formula, system, method, Si-Si distance (bond to the leaving group) [Å], magnitude of the imaginary frequency [cm-1]
second transition state in the aqueous cleavage of the Si-Si bond of Si(OH)3-SiH3 (a cluster model of silicon) by F⁻, "6 further explicit waters, etchant at 1 mol/L, associative path; at this point: Si-Si breaks", B3LYP-D4/C-PCM, 3.200, 132